- C5H6N2O4 (space group P-1): r2SCAN+rVV10 shifted to the HSE06 gap refractive index in the long-wavelength limit 1.65, ε∞ 2.71, index of refraction n for 589 nm light 1.67, optical birefringence (λ → ∞) 0.355, double refraction for 589 nm light 0.375, Abbe number Vd 45
- V4O3F9 (space group #1): r2SCAN+U shifted to the HSE06 gap optical absorption edge at 1 μm⁻¹ (direct transitions only) 2.91 eV, calculated onset energy in excess of the band gap Eg 0.30 eV, optical absorption edge at 10 μm⁻¹ (direct transitions only) 3.07 eV, α_direct at λ = 589 nm 0.00 per μm, ideal solar conversion efficiency of a 0.5 micron thick PV cell without phonon-assisted absorption 5.2 %